Computed values

trigonal TaMoSTe3 (P3m1), applied [1-100]–[0001] shear of +1.5% by rev-vdW-DF2 => mean nearest-neighbour (NN) spacing 2.657 Å, minimum distance from S to its nearest neighbors 2.476 Å, largest S–ligand distance in the first coordination shell 2.483 Å
monoclinic In4S3Te3 (C2/m), with the lattice vectors of Sb4S3Te3 by r²SCAN+D3(BJ) => mean nearest-neighbour (NN) spacing 2.689 Å, average distance from the In site to its first coordination shell 2.774 Å
InScO3 (P63/mmc), on the lattice of InGaO3 by DFT (PBEsol) => mean nearest-neighbour (NN) spacing 2.011 Å, mean Sc-site bond distance (CN = 5) 1.963 Å
monoclinic Y9Sc2InN12 (C2/m), +3% axial strain along [001] at fixed cross-section by DFT (PBE) => mean nearest-neighbour (NN) spacing 2.398 Å, minimum distance from In to its nearest neighbors 2.441 Å, largest In–ligand distance in the first coordination shell 2.470 Å
orthorhombic Ni2InBi (Immm), with the lattice vectors of Ni2InSb by DFT (PBE) => mean nearest-neighbour (NN) spacing 2.717 Å, mean Bi-site bond distance (CN = 14) 2.964 Å
tetragonal SnGeO4 (P-42_1m), applied [001]–[110] shear of +3% by DFT (PBEsol) => mean nearest-neighbour (NN) spacing 1.925 Å, minimum distance from O to its nearest neighbors 1.884 Å, largest O–ligand distance in the first coordination shell 2.080 Å
Cd2SeSO8 (Amm2), +1.6% biaxial strain in the (001) plane, other dimensions held by DFT (PBE) => mean nearest-neighbour (NN) spacing 1.696 Å, minimum distance from Se to its nearest neighbors 1.661 Å, largest Se–ligand distance in the first coordination shell 1.698 Å
CuF2, atomically thin sheet, -1.2% equibiaxial in-plane strain by DFT (r2SCAN) => mean nearest-neighbour (NN) spacing 1.912 Å, geometric thickness (center to center of the outermost atoms) 1.917 Å, minimum distance from F to its nearest neighbors 1.912 Å, largest F–ligand distance in the first coordination shell 1.914 Å
trigonal Hf2S3Se (P3m1), applied [0001]–[11-20] shear of +3.38% by PBE+D3(BJ) => mean nearest-neighbour (NN) spacing 2.561 Å, minimum distance from Hf to its nearest neighbors 2.532 Å, largest Hf–ligand distance in the first coordination shell 2.671 Å
orthorhombic ZrP2S6 (Fdd2), +2.4% biaxial (100) strain at constant perpendicular cell length by DFT (PBEsol) => mean nearest-neighbour (NN) spacing 2.088 Å, minimum distance from Zr to its nearest neighbors 2.552 Å, largest Zr–ligand distance in the first coordination shell 2.577 Å
tetragonal BaCaTa2O6 (I-42m), with the lattice vectors of SrCaTa2O6 by DFT (PBE) => mean nearest-neighbour (NN) spacing 2.155 Å, mean Ba-site bond distance (CN = 12) 2.855 Å
HfZr3O8 (P-4m2), +4.5% shear strain between [001] and [110] by DFT (PBEsol) => mean nearest-neighbour (NN) spacing 2.067 Å, minimum distance from O to its nearest neighbors 2.057 Å, largest O–ligand distance in the first coordination shell 2.075 Å